When an O atom (neighbours Ga at 1.87 Å (which has 5 O), Ga at 1.90 Å (4 O), Zn at 1.98 Å (4 O); 3.96 Å from the defect) at an O vacancy (charge +2; the missing O was bonded to 1 In, 1 Ga and 1 Zn; nearest metals In at 2.2 Å, Ga at 2.5 Å, Zn at 2.7 Å, Zn at 3.0 Å and Ga at 3.8 Å) in amorphous multicomponent oxide with In, Ga and Zn cations in a mole ratio of 1:3:2 (1 eV broadening, energy scale calibrated to ZnO's measured peak) is calculated with r2SCAN with half a core hole (remark: not checked against measurements; a learned potential made the glass; includes a lasting rearrangement of the glass), the X-ray absorption cross-section σ at O K-edge peak 1 of 4 is 1.24 Mb, the oxygen K-edge photoabsorption cross section at peak 2 of 4 is 1.08 Mb, the peak absorption cross section σ_peak at the oxygen K edge (3rd peak out of 4) is 0.69 Mb and the maximum cross-section of the 4th of 4 peaks in the O K-edge absorption spectrum is 0.72 Mb.
When a W atom (in Cl4W; bonded to 4 Cl, and to Ni and Al of the surface) of reacted WCl6 (split into Cl4W (on Al and Ni) and 2 × Cl (on Al and Ni)) on pristine NiAl (110) facet (coverage 1.08 per nm²) is calculated with r2SCAN ΔSCF on r2SCAN+rVV10 geometries (remark: its lab check passed, but had no case like this; its calibration, in a metal, may not carry over; other products may be lower; less sure for a transition metal in a compound), the tungsten 4f7/2 electron binding energy below the Fermi level after calibration against a single experimental peak is 31.88 eV.
We ran rev-vdW-DF2 on r2SCAN+rVV10 geometries on one Au atom on free-standing graphene with a 21.8° tilt boundary of pentagons and heptagons (remark: the same calculation in r2SCAN+rVV10 missed its lab check) and found that its −ΔE_ads at the most stable site, relative to the free atom is 0.72 eV, its energy at the penetration transition state, referenced to the free atom is 6.06 eV, its relative energy of the deepest site (zero: adatom on pristine sheet) is -0.34 eV and its energy of the penetration transition state referenced to the adatom on the pristine sheet is 6.43 eV.
When Ga on Ge's site next to interstitial H in diamond-cubic Ge [Fd-3m] (at the measured lattice, charge 0, atom: Ge with 1 Ga at 2.40 Å and 3 Ge at 2.44 Å, 2.4 Å from the defect) is calculated with DFT (r2SCAN), the Ge Bader charge q (ground state) is -0.11 e and the change in Ge Bader charge relative to the perfect crystal is -0.11 e.
We ran rev-vdW-DF2//r2SCAN+rVV10 on the reaction C (second layer) + Si (top layer) → C (top layer) + Si (second layer) (direct exchange between the top two layers; the two bonded atoms swap places directly, with no adatom or vacancy to help) on H-covered Si(001)-2×1, strained by +1.5% in its plane (2.44 nm² cell) (remark: not checked against measurements) and found that its reaction barrier is 2.95 eV and its Ea,rev is 3.44 eV.
When a Bi_Zn center in inverse spinel Zn2SnO4 [P4_122, #91] (on the 4c site with 4 O neighbours at a mean 1.99 Å) is calculated with hybrid DFT (HSE06) (remark: a further charge may be stable; a charge may not be stable; the carriers may be the host's own), the q_max (stable charge states) is 3 e.
We ran r2SCAN+rVV10 on MgCp2 adsorbed on Si(100)-(2×1), with one H on each dimer atom (coverage 0.85 per nm², intact) and found that its adsorption-induced deformation energy of the surface is 0.00 eV, its deformation energy of the adsorbate is 0.00 eV, its interaction energy between the deformed adsorbate and the deformed surface is -0.47 eV and its nonlocal dispersion component of E_ads is -0.39 eV.
We ran ωB97M-V//r2SCAN+rVV10 on tricarbonyl(trimethylenemethane)ruthenium adsorbed on a full inhibitor layer of tris(dimethylamino)(methyl)silane (bound by SiMe(NMe2)3 + H* → SiC5H15N2* + C2H7N; 0.7 per nm²) on methylated amorphous SiO2 (a model of SiOCH), with 2.8 Si-CH3 and 1.4 OH per nm² (1.45 nm² cell) (remark: not checked against measurements; one patch of a glass that a learned potential made; the slab may have a lower form) and found that its molecular adsorption energy (negative if bound) is -0.59 eV.
When the bond-breaking step that turns adsorbed SiCl2CH3 into adsorbed SiClCH3 plus chlorine adatom on Co/Si-terminated CoSi(100) is calculated with RPBE//rev-vdW-DF2 (remark: the top lies below the separated reactants or products), the ETS − EIS, with the adsorbed reactant as initial state is 0.10 eV.
We ran RPBE on interstitial F at the coincidence interface of C54 TiSi2(001) with Ru(0001) (one solute atom per 0.79 nm², matched at 1:3 surface cells, rotated by 29.9°, Ru strained by 2% and 1.4%, with a the shortest axis and c the longest) (remark: the same calculation in r2SCAN missed its lab check; an idealized interface, with no sites tried inside the Ru; the conductor would break within itself first) and found that its Δ(2γ_int) per solute atom in the Rice-Wang model, solute on the Ru fracture surface (negative = embrittling) is -2.62 eV.
We ran DFT (r2SCAN) on an O atom (bonded to 3 In at 2.03 to 2.12 Å) in amorphous multicomponent oxide with In, Ga and Zn cations in a mole ratio of 3:2:1 (defect-free, quenched sample 1) (remark: such values missed their lab check; a learned potential made the glass; the sign means little, as η is near 1) and found that its ¹⁷O QCC (C_Q) is 4.94 MHz and its asymmetry ηQ of the quadrupole coupling tensor is 0.91.
We ran HISS + transition-state theory with a kT/h prefactor on an O vacancy near the interface of amorphous Al2O3 on amorphous InGaZnO4 (2.0 Å into the amorphous Al2O3 from interface 1, total charge +1, reaction: H in the O vacancy → the vacancy + H on a nearby anion) (remark: one path at one site in one model; not checked against measurements) and found that its log₁₀ of the forward reaction rate (s⁻¹) including zero-point energy at 125 °C is -18.6 and its log₁₀ of the forward reaction rate (s⁻¹) including zero-point energy at 400 °C is -5.5.
When the Pd_Ni defect 1.7 Å beneath the Ni/Si-terminated (111) surface of NiSi (axes b < a < c) is calculated with rev-vdW-DF2 (remark: this method missed its lab check on pure metals), the substitution energy of Pd for Ni relative to solid Pd and ferromagnetic bulk Ni is 0.14 eV and the impurity segregation energy, E(this site) − E(same site type 4.0 Å deep) is -0.08 eV.
We ran LAK on r2SCAN geometries on 3C-SiC (space group F-43m) with 1.56% of the C atoms replaced by Sb (7.6×10²⁰ cm⁻³) (periodic array of neutral dopants, at the undoped r2SCAN lattice, no spin-orbit coupling) (remark: the same calculation in HSE06 missed its lab check) and found that its electron effective mass from the plasma frequency (undoped host, rigid bands, same n) is 0.352 m_e and its rigid-band unscreened plasma energy of the pristine host at equal electron density is 1.72 eV.
We ran RPBE//rev-vdW-DF2 on the elementary step SiH3Cl* + * → SiH2Cl* + H* on CoSi2(111) with Si termination (remark: not checked against measurements) and found that its energy of reaction with all species adsorbed separately is -0.82 eV.
We ran ωB97M-V//ωB97X-D3(BJ) on gaseous MnMe(CO)4⁻ (anion of: tetracarbonyl(methyl)manganese) and found that its lowest-energy spin multiplicity is 2.
When the gas-phase reaction Ru(MeCp)(dmpd) + NH3 → Ru(dmpd)(NH2) + MeCpH (dmpd: 2,4-dimethylpentadienyl) is calculated with r2SCAN-D4//PBE0-D3(BJ) (remark: not checked against measurements; the saddle lies below the separated products; the barrier from the reactants' complex may be much higher), the apparent enthalpy barrier of the single step at 298 K, relative to infinitely separated reactants is 155.8 kJ/mol.
When SiMe3(NMe2) adsorbed on hydroxylated wurtzite ZnO(10-10), with 3.0 terminal OH, 3.0 bridging OH and 3.0 H2O per nm² (coverage 0.75 per nm², intact) is calculated with r2SCAN+rVV10 (remark: not checked against measurements), the adsorbate binding energy Eb (more negative = stronger binding) is -0.77 eV.
When LaPd2Al3 [P6/mmm] (r2SCAN structure) is calculated with r2SCAN + spin-orbit coupling + Boltzmann transport with a constant relaxation time (remark: the same calculation in r2SCAN missed its lab check on Hall coefficients for a constant mean free path), the low-field ordinary Hall constant at 295 K for a field applied along the a direction (positive if hole-like) is 0.182 ×10⁻¹⁰ m³/C, the ordinary Hall coefficient R0 in the low-field limit (T = 295 K, H ∥ c, negative for electrons) is 1.09 ×10⁻¹⁰ m³/C and the direction-averaged ordinary low-field Hall coefficient RH at 295 K (negative for electrons) is 0.485 ×10⁻¹⁰ m³/C.
When a Zr_Al center in α-Al2O3 (charge +1, no free-carrier scattering, averaged over directions) is calculated with HSE06 (partly with r2SCAN force constants) + T-matrix and Boltzmann transport (remark: the same calculation in r2SCAN missed its lab check on dopants that give free carriers; the defect's scattering is probably a little low), the threshold defect concentration (10% decrease in lattice thermal conductivity κ_lat, 300 K) is 2.4e+19 per cm³ and the threshold defect concentration (50% decrease in lattice thermal conductivity κ_lat, 300 K) is 4.5e+20 per cm³.
When an O atom (bonded to 1 In, 1 Ga and 2 Zn at 1.92 to 2.13 Å) in InGaZnO4 with an amorphous structure (defect-free, quenched sample 7) is calculated with LAK on r2SCAN geometries (remark: such values missed their lab check; a learned potential made the glass), the ¹⁷O QCC (C_Q) is 1.77 MHz.
We ran DFT (PBEsol) on Y/Nb co-substituted Pca2₁ ZrO2 (Y on 6.25% of cation sites, Nb on 6.25% of cation sites) (stress-free, one quasi-random Zr28Y2Nb2O64 cell, uniform polarization reversal with oxygen crossing the cation planes, through Pbcm) (remark: the same calculation in r2SCAN+rVV10 missed its lab check; real films switch at far lower fields) and found that its theoretical intrinsic coercivity from the steepest slope of the polarization-reversal path, forward is 14.3 MV/cm and its theoretical intrinsic coercivity from the steepest slope of the polarization-reversal path, backward is 14.3 MV/cm.
We ran PBE0-D3(BJ)//ωB97X-D3(BJ) on the gas-phase EI fragmentation pathway SF4Cl + e⁻ → SF4 + Cl⁺ + 2e⁻ (remark: not checked against measurements) and found that its thermochemical onset at 0 K is 13.40 eV.
We ran r2SCAN on r2SCAN+rVV10 geometries on a surface Ir atom (bonded to H and 9 Ir; 0.1 Å above the adsorbate-free surface's top heavy atom) beside adsorbed atomic H on clean (111) surface of iridium (coverage 0.98 per nm²) and found that its ground-state q_Bader(Ir) is -0.04 e and its Bader charge on Ir in the core-hole state, including the charge of the hole is -0.22 e.